DFT results

Compound	Space group	Functional	Formation energy [eV/atom]
WSnSe4	Imma, no. 74	optB88-vdW	-0.28